DFT results

DFT-PBE run on cubic palladium ditelluride in Pa-3, at 1 GPa finished: lowest optical phonon at the zone centre (negative if imaginary) = 43.69 cm⁻¹
RPBE run on α-lithium aluminium oxide in R-3m, uniaxially strained by -0.5% along [0001] finished: lowest optical phonon at the zone centre (negative if imaginary) = 224.4 cm⁻¹, mean electronic relative permittivity = 3.098